At the LDA level, GdScO₃ perovskite ((001) epitaxial film at a biaxial misfit strain of +2%, P21/m phase, pseudocubic axes chosen so that a ≤ b) (remark: the same calculation in PBEsol on the r2SCAN+rVV10 structure missed its lab check) shows an optical dielectric constant along the a axis of 4.93, an ε^∞_bb of 4.68 and a clamped-ion dielectric constant in the c direction of 4.94.
According to PBEsol, rutile-phase TiO₂ containing 2 Y in place of Ti and 1 vacant O site per 12 formula units (most favorable arrangement found, cell and ions relaxed, space group Pm, axes referred to ideal rutile, a ≤ b) (remark: the same calculation in PBEsol on the r2SCAN+rVV10 structure missed its lab check; the rutile cell can't hold a distortion that may lower it; its symmetry isn't settled) has an optical dielectric constant along the a axis of 5.73, an ε^∞_bb of 5.73 and a clamped-ion dielectric constant in the c direction of 6.38.
According to PBEsol, anatase TiO2 ((112) film at -1% biaxial strain, space group C2/c, the ideal anatase cell's axes a ≤ b) (remark: the same calculation in PBEsol on the r2SCAN+rVV10 structure missed its lab check) has an optical dielectric constant along the a axis of 6.87, an ε^∞_bb of 6.87 and a clamped-ion dielectric constant in the c direction of 6.26.
At the PBEsol on r2SCAN+rVV10 geometries level, Ruddlesden-Popper Sr3Ti2O7 with 4 Pb for Sr in 2 formula units (lowest arrangement found, stress-free, space group C2/m, the ideal Ruddlesden-Popper cell's axes a ≤ b) (remark: this method missed its lab check; functionals give different space groups) shows an optical dielectric constant along the a axis of 7.00, an ε^∞_bb of 6.37 and a clamped-ion dielectric constant in the c direction of 6.81.
According to PBEsol, the 4-formula-unit perovskite SrTiO₃ cell containing 1 Ga and 1 Nb in place of Ti atoms (lowest-energy config. found, stress = 0, SG P4, pseudocubic a ≤ b ≤ c) (remark: the same calculation in PBEsol on the r2SCAN+rVV10 structure missed its lab check) has an optical dielectric constant along the a axis of 5.52, an ε^∞_bb of 5.52 and a clamped-ion dielectric constant in the c direction of 5.50.
According to LDA, a perovskite cell of 4 SrTiO₃ units with 3 of its strontium atoms replaced by barium (lowest arrangement found, (001) film clamped to the lattice of SrRuO3, space group P4mm, pseudocubic axes a ≤ b) (remark: the same calculation in PBEsol on the r2SCAN+rVV10 structure missed its lab check; for one orientation of the dopants) has an optical dielectric constant along the a axis of 6.45, an ε^∞_bb of 6.45 and a clamped-ion dielectric constant in the c direction of 5.80.
According to LDA, PrScO₃ perovskite (orthorhombic Pnma, fully relaxed, pseudocubic setting with a ≤ b ≤ c) (remark: the same calculation in PBEsol on the r2SCAN+rVV10 structure missed its lab check) has an optical dielectric constant along the a axis of 4.85, an ε^∞_bb of 5.08 and a clamped-ion dielectric constant in the c direction of 5.08.
At the PBEsol on r2SCAN+rVV10 geometries level, RP Sr₃Ti₂O₇ ((001) film clamped to the lattice of SrRuO3, space group I4/mmm, the ideal Ruddlesden-Popper cell's axes a ≤ b) (remark: this method missed its lab check) shows an optical dielectric constant along the a axis of 5.53, an ε^∞_bb of 5.53 and a clamped-ion dielectric constant in the c direction of 5.27.
At the LDA level, a rocksalt MgO/BeO (110) superlattice (cation planes per layer: 2 and 2, stress: zero, space group: P1, axes: pseudocubic with a ≤ b) (remark: the same calculation in PBEsol on the r2SCAN+rVV10 structure missed its lab check; the rock-salt cell is probably only metastable) shows an optical dielectric constant along the a axis of 3.10, an ε^∞_bb of 3.10 and a clamped-ion dielectric constant in the c direction of 3.09.
According to LDA, Ruddlesden-Popper Sr3Ti2O7 with 2 La for Sr and 2 Na for Sr in 2 formula units (lowest arrangement found, stress-free, space group Cc, the ideal Ruddlesden-Popper cell's axes a ≤ b) (remark: the same calculation in PBEsol on the r2SCAN+rVV10 structure missed its lab check) has an optical dielectric constant along the a axis of 5.40, an ε^∞_bb of 5.40 and a clamped-ion dielectric constant in the c direction of 4.80.
According to PBEsol, a (001) SrTiO₃/BaZrO₃ perovskite SL (1 and 1 cation planes in turn, stress-free, space group Pc, pseudocubic axes a ≤ b) (remark: the same calculation in PBEsol on the r2SCAN+rVV10 structure missed its lab check) has an optical dielectric constant along the a axis of 5.12, an ε^∞_bb of 5.12 and a clamped-ion dielectric constant in the c direction of 5.38.
According to LDA, rutile-phase TiO₂ containing 2 Al in place of Ti and 1 vacant O site per 16 formula units ((101) film with 50% of its lattice mismatch to RuO₂ taken up as strain, most stable arrangement identified, space group P1, axes as in ideal rutile) (remark: the same calculation in PBEsol on the r2SCAN+rVV10 structure missed its lab check; the rutile cell can't hold a distortion that may lower it; for one orientation of the dopants) has an optical dielectric constant along the a axis of 6.34, an ε^∞_bb of 6.26 and a clamped-ion dielectric constant in the c direction of 7.71.